* Ba5CAs2 (space group I41/a): DFT (r2SCAN) (remark: the magnetic order is undecided) magnetic moment per atom 0.25 μB per atom
* C1 Fe2 Mn1 Ti3 (space group Fd-3m, No. 227): DFT (r2SCAN) magnetic moment per atom 0.58 μB per atom
* NiTe (space group P-3m1): r2SCAN+rVV10 magnetic moment per atom 0.00 μB per atom
* Ag4 As3 Zr1 (space group Cmcm, No. 63): r2SCAN+rVV10 magnetic moment per atom 0.00 μB per atom
* Mg1 N1 P1 S2 (space group P41, No. 76): r2SCAN+rVV10 magnetic moment per atom 0.00 μB per atom
* Ni3 P3 V1 (space group Pmn21, No. 31): r2SCAN+rVV10 magnetic moment per atom 0.00 μB per atom
* Ho1 Sn1 Ti3 (space group I4/mmm, No. 139): DFT (r2SCAN) (remark: 4f moments left out) magnetic moment per atom 0.00 μB per atom
* tetragonal platinum monosulfide: r2SCAN+rVV10 magnetic moment per atom 0.00 μB per atom
* As3 Sc1 Se6 (space group C2/m, No. 12): r2SCAN+rVV10 magnetic moment per atom 0.00 μB per atom
* Ag3 Ga1 O4 Pd1 (space group P2/m, No. 10): DFT (r2SCAN) magnetic moment per atom 0.00 μB per atom
* Ba1 Hg1 Na1 Sb1 (space group P4/nmm, No. 129): DFT (r2SCAN) magnetic moment per atom 0.00 μB per atom
* Nb1 O3 Y1 (space group P21, No. 4): DFT (r2SCAN) magnetic moment per atom 0.00 μB per atom
* Al3 O5 (space group Immm, No. 71): DFT (r2SCAN) magnetic moment per atom 0.00 μB per atom
* Bi1 Mo1 Nb5 Sb1 (space group Pmm2, No. 25): DFT (r2SCAN) magnetic moment per atom 0.00 μB per atom
* Ca2RhO5 (space group Pna21): DFT (r2SCAN) (remark: the magnetic order is undecided) magnetic moment per atom 0.38 μB per atom
* Co1 Ru1 (space group Pmma, No. 51): DFT (r2SCAN) magnetic moment per atom 0.00 μB per atom
* Cd6 Se5 Te1 (space group P3m1, No. 156): r2SCAN+rVV10 magnetic moment per atom 0.00 μB per atom
* Ge1 N2 Zn2 (space group Pc, No. 7): DFT (r2SCAN) magnetic moment per atom 0.00 μB per atom
* Ag2 Cu1 Hf1 (space group Fm-3m, No. 225): DFT (r2SCAN) magnetic moment per atom 0.00 μB per atom
* Ge1 Sc1 Ta6 (space group F4132, No. 210): DFT (r2SCAN) magnetic moment per atom 0.00 μB per atom
* Ge3As6S (space group P21/c): r2SCAN+rVV10 magnetic moment per atom 0.00 μB per atom
* Ge6 Rh7 Y4 (space group Im-3m, No. 229): DFT (r2SCAN) magnetic moment per atom 0.00 μB per atom
* Mg3IrO5 (space group P-1): DFT (r2SCAN) magnetic moment per atom 0.00 μB per atom
* Be2 Cd3 O5 (space group P-421m, No. 113): DFT (r2SCAN) magnetic moment per atom 0.00 μB per atom
* Os4 Zn1 Zr3 (space group Im-3m, No. 229): DFT (r2SCAN) magnetic moment per atom 0.00 μB per atom
* Al2 As4 Ca3 (space group C2/c, No. 15): r2SCAN+rVV10 magnetic moment per atom 0.00 μB per atom
* ZnFe2GeN4 (space group I-42m): DFT (r2SCAN) magnetic moment per atom 0.00 μB per atom
* Nb4 Te4 V1 (space group P2/m, No. 10): DFT (r2SCAN) magnetic moment per atom 0.00 μB per atom
* Mg3B7O13Cl (space group F-43c): DFT (r2SCAN) magnetic moment per atom 0.00 μB per atom
* Ir1 Mg3 O6 (space group R-3, No. 148): DFT (r2SCAN) (remark: the magnetic order is undecided) magnetic moment per atom 0.00 μB per atom
* AgPtSe2 (space group I41/amd): r2SCAN+rVV10 magnetic moment per atom 0.00 μB per atom
* Fe2 S5 Sb1 Sc1 (space group P21/m, No. 11): r2SCAN+rVV10 magnetic moment per atom 0.00 μB per atom